Computed values

compound  case  method  remark  ⁶⁷Zn quadrupole coupling constant (C_Q) [MHz]
a-InGaZnO4  Zn atom (bonded to 4 O; 2.93 Å from the defect) at interstitial H (charge +1; as a hydroxyl; nearest metals Zn at 2.4 Å, Ga at 2.5 Å, In at 2.8 Å, In at 2.9 Å and Zn at 2.9 Å)  HSE06 on r²SCAN geometries  such values missed their lab check; a learned potential made the glass; includes a lasting rearrangement of the glass  16.3